Ca4GeP4 (P4_2/nmc), P-on-Ge antisite defect (P_Ge), Δμ at the growth limit of lowest defect ΔHf by r2SCAN with HSE06 band edges (remark: further charges may be stable) -> E_f(q = +1, EF = E_VBM) 0.35 eV, E_f(q = 0, EF = E_VBM) 1.13 eV
zinc-blende cadmium(II) sulfide, Fe interstitial (Fe_i), Δμ at the growth limit of lowest defect ΔHf by r2SCAN with HSE06 band edges (remark: further charges may be stable) -> E_f(q = +3, EF = E_VBM) -1.48 eV, E_f(q = +2, EF = E_VBM) -1.13 eV, E_f(q = +1, EF = E_VBM) 0.36 eV